Calculated properties

CuGaMoO5 (P4/nmm, No. 129) / r2SCAN / formation energy per atom -1.6 eV atom⁻¹
Fe3CoAl4 (R3), no spin / r2SCAN / formation energy per atom 0.0 eV atom⁻¹
AuAlWO6 (P2/c) / r2SCAN / formation energy per atom -1.9 eV atom⁻¹
Ca2FeRh4B4 (Fmmm, No. 69) / r2SCAN / formation energy per atom -0.6 eV atom⁻¹